DFT results

PBEsol run on CoMg5O6 (P3m1) finished: cell volume per atom = 11.7 Å3/atom